DFT results

formula & case & functional & intrinsic atomic orbital charge on W [e] & intrinsic atomic orbital charge on the oxalate ligand [e] & intrinsic atomic orbital charge on the hydroxide ligand [e] & intrinsic atomic orbital charge on the oxo ligand [e] & mean intrinsic atomic orbital charge per water ligand [e] & intrinsic atomic orbital charge on the most positive H [e] \\
\hline
water-solvated [WO(C$_{2}$O$_{4}$)(OH)(H$_{2}$O)$_{2}$] complex & distorted octahedral, doublet, ligand bound by 2 carboxyl O; ligand, in any protonation state: oxalate & ωB97M-V/SMD//B3LYP-D4 with no outer waters & 1.92 & -1.25 & -0.44 & -0.62 & 0.20 & 0.458 \\